Computed values

Crystal & Symmetry & Theory & Formation energy [eV atom⁻¹] \\
\hline
Ba10N5IBr4 & R-3m & r2SCAN+rVV10 & -1.5 \\